Simulation summary

r²SCAN+rVV10 gives the reaction Si-C + H2 → Si-H + H-C of one molecule with one Si-C bond in hydrogenated amorphous silicon carbonitride (a-SiCN:H, 21 at.% H, Si46N32C26H28 cell) (at one 1.96 Å bond picked as typical, with the attacked Si bonded to 3 N and 1 C, and the leaving C to 4 Si at angles of 111°, 122° and 127° to the bond, with the molecule beside it, before it reacts) (remark: the glass is a bond-switching model) a Bader effective charge of the Si being attacked of 2.93 e, a Bader charge on the leaving C atom of -2.66 e, a partial charge (Bader) on the attacking H of the molecule of -0.01 e and a Bader charge q(H) of the transferred atom of -0.01 e.
rev-vdW-DF2 gives the band of the wag of H bonded to Mo and Si (one mode per cell) at the reacting site before the step SiH2* → SiH* + H* (earlier: SiH4 dissociates at its bond to H, then the fragment gives H to the face) on adsorbate-free Mo(110) (cell area 1.1 nm²) (remark: not checked against measurements) an IR intensity per cell with the field normal to the surface of 0.0 km/mol.
r²SCAN+rVV10 predicts that the band of the N-H stretch of hydrogen-bonded NH2 bonded to Si (the lower in wavenumber of 2 such; one mode per cell) at the reacting site after the step N-Hf(NH2)(NMe2)2* + NH3 → N-Hf(NH2)2(NMe2)* + HNMe2 (earlier: Hf(NMe2)4 binds at N-H and loses NMe2 as HNMe2, then NH3 replaces the grafted group's NMe2 with NH2, releasing HNMe2) on β-Si3N4(0001) with 6.0 NH2 and 6.0 NH per nm² (1.5 nm² cell) (remark: such values missed their lab check in r2SCAN+rVV10; the product may have lower forms; rough for a hydrogen-bonded group) has an anharmonic frequency (Morse estimate) of 3181 cm^-1.
PBEsol on HSE06 geometries predicts that a pair made of substitutional Al on the Ga site and substitutional Fe on the Ga site in beta-gallia (charge 0, spin 5/2, on the Ga site with 6 O at a mean 2.00 Å and the Ga site with 6 O at a mean 2.00 Å, about C1 symmetry, nucleus: O with 2 Ga at 1.87 to 2.01 Å, 1 Al at 2.00 Å and 1 Fe at 2.13 Å, 2.13 Å from the atom with the most spin) has an isotropic part of the ¹⁷O hyperfine tensor of -9.59 MHz, an axial component of the ¹⁷O hyperfine tensor, (A∥ − A_iso)/2 of -2.70 MHz, an e²qQ/h for ¹⁷O of -2.67 MHz and a net spin within the atom's Voronoi cell of 0.088 electrons.